{"compound": "Si4O5N2 (amorphous)", "system": "one He atom", "method": "r2SCAN on r2SCAN+rVV10 geometries", "remark": "not checked against measurements; a learned potential made the glass", "gas permeation barrier, taken as the maximum insertion energy along the easiest path through the glass with respect to the free gas (median of 5 supercells) [eV]": 0.42, "overall diffusion barrier along the optimal minimum-energy path (MEP) through the glass, referenced to the lowest-energy site (5-cell median) [eV]": 0.42}
{"compound": "fluorosilicate glass (SiOF) with 7% F (modelled as Si36F8O68)", "system": "one NH3 molecule, at one cell's bottleneck, centred 2.26 Å from the nearest atom of the undisturbed glass, closest contact H to O 2.19 Å", "method": "rev-vdW-DF2 on r2SCAN+rVV10 geometries", "remark": "not checked against measurements; the glass is a bond-switching model; a lower path may be missing", "percolation barrier for permeation through the glass, measured from the free gas [eV]": 0.27, "diffusion barrier (highest point on the lowest-barrier path through the glass, relative to the lowest-energy site) [eV]": 0.77}